compound, symmetry, case, method, "interstitial hydrogen's donor level below the conduction-band bottom, by DD-RSH-CAM [eV]", "defect's acceptor level by DD-RSH-CAM, above the valence-band top [eV]", "defect's deepest level by DD-RSH-CAM, from the nearer band edge [eV]", "formation energy of interstitial H⁺ at the valence-band top, from H2 gas, by DD-RSH-CAM [eV]"
PbGe2I6, P-31m, interstitial H, the study of a defect in DD-RSH-CAM (with r2SCAN+rVV10's lattice and size correction), 1.67, 1.33, 1.33, 0.46